{"formula": "β-Si3N4(0001) surface with 6.0 NH2 and 6.0 NH groups per nm²", "case": "C atom (in a molecule with no bond to the surface; bonded to 3 H and C; one of 2 alike) of intact adsorbed Hf(MeCp)2Me(OMe), adsorbate coverage of 0.67 per nm²", "xc": "r²SCAN+rVV10", "carbon–hydrogen bond length [Å]": 1.09, "d_C-C [Å]": 1.49, "height above the topmost non-hydrogen atom of the adsorbate-free surface [Å]": 2.5}
{"formula": "clean monoclinic ZrO2(-111) surface", "case": "C atom (in C4H10N; bonded to 2 H, N and C; one of 2 alike) of reacted Ta(NtBu)(NEt2)3 (split into C12H29N3Ta (on O and Zr) and C4H10N (on Zr)), adsorbate coverage of 0.56 per nm²", "xc": "r²SCAN+rVV10", "remark": "other products may be lower", "carbon–hydrogen bond length [Å]": 1.10, "carbon–nitrogen bond length [Å]": 1.47, "d_C-C [Å]": 1.52, "height above the topmost non-hydrogen atom of the adsorbate-free surface [Å]": 1.5}
{"formula": "amorphous SiO2 surface with OH at an areal density of 4.1 nm⁻²", "case": "C atom (in C12H28HfO4; bonded to 3 H and C; one of 8 alike) of reacted Hf(OiPr)4 (split into C9H21HfO3 (on O) and C3H7O (on Si)), adsorbate coverage of 0.34 per nm²", "xc": "r²SCAN+rVV10", "remark": "one small patch, and a learned potential made the glass; the surface is metastable, as it has a lower form; other products may be lower", "carbon–hydrogen bond length [Å]": 1.09, "d_C-C [Å]": 1.52, "height above the topmost non-hydrogen atom of the adsorbate-free surface [Å]": 4.2}
{"formula": "bare Cu(100)", "case": "C atom (in C6H16NSi; bonded to 3 H and C; one of 4 alike) of reacted SiH3(NiPr2) (split into C6H16NSi (on Cu) and H (on Cu)), coverage 0.99 per nm²", "xc": "r²SCAN+rVV10", "remark": "other products may be lower", "carbon–hydrogen bond length [Å]": 1.09, "d_C-C [Å]": 1.52, "height above the topmost non-hydrogen atom of the adsorbate-free surface [Å]": 4.4}
{"formula": "hydroxylated m-HfO2(001) at a bridging OH coverage of 7.6 nm⁻²", "case": "C atom (in C11H24N3Zr; bonded to H, 2 C and Zr) of reacted ZrCp(NMe2)3 (turned into C11H24N3Zr (with H from the slab, on Hf and O)), adsorbate coverage of 0.95 per nm²", "xc": "r²SCAN+rVV10", "remark": "other products may be lower", "carbon–hydrogen bond length [Å]": 1.09, "length of the shortest carbon–carbon bond [Å]": 1.44, "longest C–C bond [Å]": 1.45, "carbon–zirconium bond length [Å]": 2.50, "height above the topmost non-hydrogen atom of the adsorbate-free surface [Å]": 1.5}
{"formula": "clean GaN(10-10)", "case": "C atom (bonded to 2 H and C, and to N of the surface) of intact adsorbed C2H4, adsorbate coverage of 1.01 per nm²", "xc": "r²SCAN+rVV10", "carbon–hydrogen bond length [Å]": 1.10, "d_C-C [Å]": 1.54, "distance from adsorbate C to the bonded surface N atom [Å]": 1.52, "height above the topmost non-hydrogen atom of the adsorbate-free surface [Å]": 1.5}
{"formula": "silicon (100) surface in the 2×1 reconstruction with one chlorine atom bonded to each dimer atom", "case": "C atom (in C4H11O3P; bonded to 2 H and 2 C; C-C 1.53 Å) of reacted BuPO3H2 (bonded to the surface, from which Cl came loose), adsorbate coverage of 0.42 per nm²", "xc": "r²SCAN+rVV10", "remark": "other products may be lower", "carbon–hydrogen bond length [Å]": 1.09, "height above the topmost non-hydrogen atom of the adsorbate-free surface [Å]": 2.7}